Calculated properties

crystal & space group & functional & average distance d$_{avg}$ from Rb to the 11 nearest atoms [angstrom] \\
\hline
CsRbSe6 & P1 & HSE06 & 3.890 \\